compound & case & functional & remark & result \\
\hline
gaseous MgCp(NCO)⁻ & doublet, anion of: (cyclopentadienyl)(isocyanato)magnesium & ωB97X-D3(BJ) & - & Hirshfeld charge on the Mg atom 0.17 e; Hirshfeld charge on the cyclopentadienyl ligand -0.54 e; Hirshfeld charge on the isocyanato ligand -0.62 e; Hirshfeld spin population on the Mg atom 0.78; Hirshfeld spin population on the cyclopentadienyl ligand 0.15; Hirshfeld spin population on the isocyanato ligand 0.07 \\
gaseous MgHCl⁺ & doublet, cation of: chlorohydridomagnesium & ωB97X-D3(BJ) & - & Hirshfeld charge on the Mg atom 1.03 e; Hirshfeld charge on the H atom 0.20 e; Hirshfeld charge on the Cl atom -0.23 e; Hirshfeld spin population on the Mg atom 0.18; Hirshfeld spin population on the H atom 0.79; Hirshfeld spin population on the Cl atom 0.02 \\
gaseous MgI2⁺ & doublet, cation of: magnesium diiodide & ωB97X-D3(BJ) & - & Hirshfeld charge on the Mg atom 0.85 e; Hirshfeld charge on each I atom 0.08 e; Hirshfeld spin population on the Mg atom 0.00; Hirshfeld spin population on each I atom 0.50 \\
gaseous Mg(EtCp)2⁻ & doublet, anion of: bis(ethylcyclopentadienyl)magnesium & ωB97X-D3(BJ) & the ion is at best metastable & Hirshfeld charge on the Mg atom 0.27 e; least positive Hirshfeld charge on one ethylcyclopentadienyl ligand -0.65 e; most positive Hirshfeld charge on one ethylcyclopentadienyl ligand -0.62 e; Hirshfeld spin population on the Mg atom 0.63; lowest Hirshfeld spin population on one ethylcyclopentadienyl ligand 0.17; highest Hirshfeld spin population on one ethylcyclopentadienyl ligand 0.19 \\
gaseous Mg(SH)2⁺ & doublet, cation of: bis(sulfanyl)magnesium & ωB97X-D3(BJ) & - & Hirshfeld charge on the Mg atom 0.91 e; Hirshfeld charge on each sulfanyl ligand 0.05 e; Hirshfeld spin population on the Mg atom 0.00; Hirshfeld spin population on each sulfanyl ligand 0.50 \\
gaseous MgH(OH)⁻ & doublet, anion of: hydrido(hydroxo)magnesium & ωB97X-D3(BJ) & - & Hirshfeld charge on the Mg atom -0.19 e; Hirshfeld charge on the lone H on the central Mg -0.32 e; Hirshfeld charge on the hydroxo ligand -0.50 e; Hirshfeld spin population on the Mg atom 0.87; Hirshfeld spin population on the lone H on the central Mg 0.06; Hirshfeld spin population on the hydroxo ligand 0.06 \\
gaseous Mg(OEt)2⁻ & doublet, anion of: diethoxomagnesium & ωB97X-D3(BJ) & - & Hirshfeld charge on the Mg atom 0.11 e; Hirshfeld charge on each ethoxo ligand -0.55 e; Hirshfeld spin population on the Mg atom 0.88; lowest Hirshfeld spin population on one ethoxo ligand 0.04; highest Hirshfeld spin population on one ethoxo ligand 0.08 \\
gaseous Mg(vinyl)Cl & name: chloro(vinyl)magnesium & ωB97X-D3(BJ) & - & Hirshfeld charge on the Mg atom 0.69 e; Hirshfeld charge on the vinyl ligand -0.31 e; Hirshfeld charge on the Cl atom -0.38 e \\
gaseous MgH⁻ & singlet, anion of: magnesium monohydride & ωB97X-D3(BJ) & - & Hirshfeld charge on the Mg atom -0.62 e; Hirshfeld charge on the H atom -0.38 e \\
gaseous MgCpBr⁻ & doublet, anion of: bromo(cyclopentadienyl)magnesium & ωB97X-D3(BJ) & - & Hirshfeld charge on the Mg atom 0.11 e; Hirshfeld charge on the cyclopentadienyl ligand -0.58 e; Hirshfeld charge on the Br atom -0.52 e; Hirshfeld spin population on the Mg atom 0.75; Hirshfeld spin population on the cyclopentadienyl ligand 0.17; Hirshfeld spin population on the Br atom 0.08 \\
gaseous MgH(NH2)⁻ & doublet, anion of: amidohydridomagnesium & ωB97X-D3(BJ) & the ion is at best metastable & Hirshfeld charge on the Mg atom -0.20 e; Hirshfeld charge on the lone H on the central Mg -0.32 e; Hirshfeld charge on the amido ligand -0.48 e; Hirshfeld spin population on the Mg atom 0.88; Hirshfeld spin population on the lone H on the central Mg 0.06; Hirshfeld spin population on the amido ligand 0.06 \\
gaseous Mg(NH2)(NEt2)⁺ & doublet, cation of: amido(diethylamido)magnesium & ωB97X-D3(BJ) & - & Hirshfeld charge on the Mg atom 0.75 e; Hirshfeld charge on the amido ligand -0.29 e; Hirshfeld charge on the diethylamido ligand 0.54 e; Hirshfeld spin population on the Mg atom 0.03; Hirshfeld spin population on the amido ligand 0.01; Hirshfeld spin population on the diethylamido ligand 0.96 \\
gaseous MgI(OH)⁻ & doublet, anion of: hydroxoiodomagnesium & ωB97X-D3(BJ) & - & Hirshfeld charge on the Mg atom 0.02 e; Hirshfeld charge on the I atom -0.54 e; Hirshfeld charge on the hydroxo ligand -0.48 e; Hirshfeld spin population on the Mg atom 0.88; Hirshfeld spin population on the I atom 0.08; Hirshfeld spin population on the hydroxo ligand 0.04 \\
gaseous MgI2⁻ & doublet, anion of: magnesium diiodide & ωB97X-D3(BJ) & - & Hirshfeld charge on the Mg atom 0.01 e; Hirshfeld charge on each I atom -0.51 e; Hirshfeld spin population on the Mg atom 0.82; Hirshfeld spin population on each I atom 0.09 \\
gaseous MgH2 & name: magnesium dihydride & ωB97X-D3(BJ) & - & Hirshfeld charge on the Mg atom 0.51 e; Hirshfeld charge on each H atom -0.26 e \\
gaseous Mg(OH) & name: hydroxomagnesium & ωB97X-D3(BJ) & - & Hirshfeld charge on the Mg atom 0.40 e; Hirshfeld charge on the hydroxo ligand -0.40 e; Hirshfeld spin population on the Mg atom 0.97; Hirshfeld spin population on the hydroxo ligand 0.03 \\